Computed values

## YLaSiGeO7 (P1), +3.6% isotropic strain within the (010) plane
PBE results
mean electron mass: 0.49 electron masses

## AlB5As6 (Pm)
GFN1-xTB (tight binding) results
remark: doubtful: the gap is so narrow that the bands may be inverted
mean electron mass: 0.32 electron masses

## indium gallium oxide InGaO3 (Cm), under biaxial strain of +3.6% in the (001) plane, other dimensions fixed
PBEsol results
mean electron mass: 0.16 electron masses

## ordered ZnS0.25Se0.5Te0.25 (I-4)
GLLB-SC results
mean electron mass: 0.13 electron masses

## TeF4 (P2_12_12_1)
PBE+D3(BJ) results
mean electron mass: 1.26 electron masses

## TlGaSeTe (R3m)
r2SCAN+D3(BJ) results
remark: doubtful: the gap is so narrow that the bands may be inverted
mean electron mass: 0.06 electron masses

## ZrGeSi2O8 (P2/m), +2% isotropic strain within the (100) plane
PBE results
mean electron mass: 0.61 electron masses

## ordered K0.5Li0.5S (P3m1)
PBEsol results
mean electron mass: 0.62 electron masses